Within r2SCAN, the (110) face of orthorhombic CaTaO<sub>3</sub> (space group Pnma, #62) (remark: perhaps lowered by a distortion) is found to have a surface energy of 1.08 J/m2.
The (001) surface of Na2Sr4(O2)5 (space group P-1) was studied in r2SCAN, where its surface energy equals 0.36 J/m2.
The (100) face of tetragonal ordered AgSe<sub>0.5</sub>S<sub>0.5</sub> (space group I-42d, #122) was studied in r2SCAN, where its surface energy equals 0.12 J/m2.
The (110) face of triclinic ordered NaBa<sub>1.5</sub>Sr<sub>1.5</sub>CaB<sub>3</sub>N<sub>6</sub> (space group P-1, #2) was studied in r2SCAN, where its surface energy equals 1.03 J/m2.
Within r2SCAN, the (20-21) surface of Ti2SnN (space group P63/mmc) is found to have a surface energy of 1.37 J/m2.
Within r2SCAN, the (041) surface of CaAl3 (space group Cmcm) is found to have a surface energy of 0.78 J/m2.
The (100) surface of Ti4Al3Si5 (space group Amm2) was studied in r2SCAN, where its surface energy equals 1.78 J/m2.
The (111) face of cubic PdInSn (space group F-43m, #216) was studied in r2SCAN, where its surface energy equals 0.75 J/m2.
The (10-11) face of trigonal RhSn<sub>4</sub> (space group P3<sub>1</sub>21, #152) was studied in r2SCAN, where its surface energy equals 0.64 J/m2.
The (110) face of monoclinic Si<sub>15</sub>BC<sub>16</sub> (space group Cm, #8) was studied in r2SCAN (remark: may be polar), where its surface energy equals 2.65 J/m2.
The (121) face of monoclinic yttrium niobate was studied in LDA, where its surface energy equals 1.32 J/m2.
The (111) face of monoclinic YNiZn<sub>11</sub> (space group C2/m, #12) (without spin polarization) was studied in r2SCAN, where its surface energy equals 1.24 J/m2.